DFT results

In-Ga-Zn-O in the amorphous phase, cation composition In:Ga:Zn = 2:3:1 by DFT (r2SCAN) (remark: a learned potential made the glass) -> average bonded In-O interatomic distance 2.178 Å, average bonded Ga-O interatomic distance 1.893 Å, average bonded Zn-O interatomic distance 2.023 Å, average coordination number of indium 5.51, average coordination number of gallium 4.36, average coordination number of zinc 4.31
amorphous InGaZnO4 of low density (5.24 g/cm³) by DFT (r2SCAN) (remark: a learned potential made the glass) -> average bonded In-O interatomic distance 2.161 Å, average bonded Ga-O interatomic distance 1.864 Å, average bonded Zn-O interatomic distance 1.995 Å, average coordination number of indium 5.18, average coordination number of gallium 4.11, average coordination number of zinc 4.03
amorphous In-Al oxide (In:Al = 2:1) by DFT (r2SCAN) (remark: a learned potential made the glass; not checked against measurements) -> average bonded In-O interatomic distance 2.185 Å, average bonded Al-O interatomic distance 1.811 Å, average coordination number of indium 5.49, average coordination number of aluminum 4.40, average coordination number of oxygen 3.42